First-principles data

When Al substituting for Ni at the coincidence interface of Si-terminated NiSi2(111) with O-terminated α-quartz SiO2(0001) (one solute per 0.88 nm² of interface, lattice-matched at 7:4 surface cells with a 19.1° twist, mismatch strain of 2.4% and 2.4% taken up by SiO₂) is calculated with r²SCAN (remark: not checked against measurements; an idealized interface, with no sites tried inside the SiO2; the partner has distorted; the conductor would break within itself first; the bare oxygen-rich face may have a lower form), the free-surface segregation energy from a substitutional site in bulk NiSi2 (negative if bound) (solute on the NiSi2 fracture surface) is -3.04 eV.